{"formula": "V3Te2", "sg": "I4/mmm", "xc": "r2SCAN+D3(BJ)", "lattice parameter a [Å]": 3.270, "unit-cell parameter c [Å]": 17.70}
{"formula": "Co3GaAl2In", "sg": "C2/m", "xc": "DFT-r2SCAN", "net spin moment [Bohr magnetons per atom]": 0.16}